HSE06 predicts that P_Te (next to 3 Cd and 1 Hg) in MgCdHg3Te5 (Cm) (substituted fraction x = 1/15) has a ΔE_sub of 1.85 eV.

PET-OMat-S (machine-learned potential) predicts that Sr_Ba in C14 Laves phase BaMg2 (substituted fraction x = 1/12) has a ΔE_sub of -0.02 eV.

HSE06 gives Zn substituting for Ga (site 3 of 4) in In3Ga4PAs6 (Cm) (1 in 12) (remark: doubtful: it includes the strain energy of another functional's geometry) a ΔE_sub of 0.95 eV.

vdW-DF2 gives Si_Al in Pt2CuAl (P4/mmm) (substituted fraction x = 1/8) (remark: doubtful: it includes the strain energy of another functional's geometry) a ΔE_sub of 1.96 eV.

HSE06 predicts that Ag_Pt (site 2 of 3) in TaRh6Pt5 (Cmmm) (substituted fraction x = 1/15) (remark: doubtful: it includes the strain energy of another functional's geometry) has a ΔE_sub of 1.57 eV.

r²SCAN+SOC predicts that Ag substituting for Al in V2AlC MAX phase (P63/mmc) (1 in 8) has a ΔE_sub of 1.48 eV.

vdW-DF2 predicts that P_S (site 2 of 8) in TiMo2VS8 (P3m1) (substituted fraction x = 1/24) has a ΔE_sub of 1.90 eV.

SevenNet-0 (machine-learned potential) gives Ag substituting for Be in BeZn3Te4 (P3m1) (1 in 4) a ΔE_sub of 0.43 eV.

mBEEF gives N_Te in rock-salt gallium telluride (Fm-3m) (substituted fraction x = 1/16) (remark: doubtful: it includes the strain energy of another functional's geometry) a ΔE_sub of 1.41 eV.

r2SCAN gives P substituting for Si (site 6 of 6) in SnGe3Si6 (R3m) (1 in 42) (remark: doubtful) a ΔE_sub of 0.50 eV.

PET-OMat-S (machine-learned potential) gives Cd_Pd (11-fold site) in ZrPd6Si4 (P-6m2) (substituted fraction x = 1/36) a ΔE_sub of 1.97 eV.

r2SCAN gives Sb substituting for Cr in Cr2Ir (Fd-3m) (1 in 16) a ΔE_sub of 2.33 eV.